First-principles data

We ran rev-vdW-DF2 on SnAsSe (Pnna) and found that its electron band mass is 0.31 m0. We ran DFT-r2SCAN on KS (P-62m) and found that its ΔEf is -1.12 eV atom⁻¹. Experimentally, KS (P-62m) has a formation enthalpy of -432.2 kJ/mol for K2S2 (298 K).